According to r2SCAN, an O atom (bonded to 2 Ga and 1 Zn; 2.61 Å from the defect) at interstitial H (charge -1; as H on metal; nearest metals Zn at 1.8 Å, Zn at 2.0 Å, Ga at 2.0 Å, Ga at 2.8 Å and Zn at 3.1 Å) in a-InGaZnO4 obtained at a quenching rate of 3 K ps⁻¹ (remark: not checked against measurements; a learned potential made the glass; usually not the lowest form at this charge; without the cell's charged background, about 0.2 eV higher per unit of positive charge; with the core hole its sign may differ) has an initial-state O 1s binding-energy shift (relative to its element's mean in the defect-free film) of -0.21 eV and an initial-state O 1s binding-energy shift (relative to the same atom without the defect) of -0.25 eV.